First-principles data

- calcite-type indium(III) borate: first-order quasi-harmonic phonons in HSE06 (with r2SCAN's k-mesh correction) highest linear CTE in any direction at 300 K from HSE06 12.2 ×10⁻⁶ K⁻¹